beta-Nb2N, dilute-limit Mo incorporation
functional: r²SCAN
heat of solution of Mo on Nb's site: 0.62 eV
heat of solution of Mo on Nb's site at saturation: 0.64 eV
change of volume by one atom of Mo on Nb's site: -1.9 Å³
binding energy of Mo on Nb's site with a vacancy: 0.38 eV